ωB97M-V//r2SCAN+rVV10 gives the reaction Ru(PhEt)(Et-chd·H)* + H2 → RuH(PhEt)(Et-chd·H)* + H* (with that H on an atom that held the fragment) on noncrystalline SiO2 having OH at an areal density of 4.1 per nm², plus the surface species produced by O-H* + Ru(PhEt)(Et-chd) → O-Ru(PhEt)(Et-chd·H)* (1.45 nm² supercell) (remark: not checked against measurements; a lower path may exist; one patch of a glass that a learned potential made; other bonds change too; the precursor's own reaction is doubtful; the saddle may be that of another motion; the slab has a lower form) an activation barrier from the adsorbed state of 0.74 eV and an apparent barrier (transition state vs. separated reactants) of 0.65 eV.

r2SCAN+rVV10 predicts that the reaction Cl* + H* → HCl(g) (recombinative desorption) at neighbouring atoms of two dimers in one row (Si-Cl and Si-H) on otherwise adsorbate-free Si(001)-2×1 at −3.0% in-plane strain (2.22 nm² surface cell) (remark: this method missed its lab check on barriers; a state with two lone dangling bonds may have a lower, spin-polarized form; no saddle was found) has an activation energy of 2.64 eV.